First-principles data

According to r²SCAN ΔSCF on r²SCAN+rVV10 geometries, a surface Ge atom (bonded to 4 Ge; level with the surface's top heavy atom; one of 3 alike) of bare Ge(111), with adatoms and rest atoms (2×2) (remark: the real surface's full reconstruction is left out; a 3p hole stands in for the 3d one) has a core-level Ge 3d5/2 binding energy (from the vacuum level, calibrated to one measured line) of 33.83 eV, a core-level Ge 3d5/2 binding-energy shift (relative to the substrate's own line) of 0.00 eV, an initial-state part of the Ge 3d5/2 shift (relative to the substrate's own line) of 0.10 eV and a final-state (screening) part of the Ge 3d5/2 shift (relative to the substrate's own line) of -0.10 eV.
At the r²SCAN ΔSCF on r²SCAN+rVV10 geometries level, a surface Ge atom (bonded to H, 2 Si and Ge; 1.6 Å below the surface's top heavy atom; one of 2 alike) of Si0.5Ge0.5(100) passivated with OH on the Si end and H on the Ge end of every dimer, switching sides from one dimer to the next in the row (remark: one random arrangement of the alloy; a 3p hole stands in for the 3d one) shows a core-level Ge 3d5/2 binding energy (from the vacuum level, calibrated to one measured line) of 33.48 eV, a core-level Ge 3d5/2 binding-energy shift (relative to the substrate's own line) of 0.17 eV, an initial-state part of the Ge 3d5/2 shift (relative to the substrate's own line) of -0.03 eV and a final-state (screening) part of the Ge 3d5/2 shift (relative to the substrate's own line) of 0.20 eV.